{"compound": "Ti2ZrMoSe8", "space_group": "C2/m, #12", "method": "DFT-r2SCAN", "remark": "doubtful: it includes the strain energy of another functional's geometry", "energy of formation [eV/atom]": -1.14}
{"compound": "CaPd3Au2", "space_group": "P6/mmm, #191", "method": "DFT-HSE06", "energy of formation [eV/atom]": -0.51}